First-principles data

crystal & space group & case & functional & remark & energy difference ΔE with respect to the R$\bar{3}$ arrangement having 67% dissimilar-atom pairs [meV per atom] \\
\hline
titanium tin telluride TiSn$_{2}$Te$_{6}$ & R$\bar{3}$, #148 & R$\bar{3}$ ordering, 33% unlike pairs & LDA & doubtful: it includes the strain energy of another functional's geometry & -0.608 \\
scandium indium gallium oxide Sc$_{2}$InGaO$_{6}$ & R3, #146 & R3 ordering, 67% unlike pairs & TPSS & doubtful: it includes the strain energy of another functional's geometry & -5.146 \\